First-principles data

We ran DFT (LDA) on ZrKRbF6 (P312, no. 149) (remark: doubtful: it relaxed to a cell whose proportions differ from the given one's by over 8%) and found that its min. optical phonon freq. at Γ (imag. as negative) is -49.95 cm-1.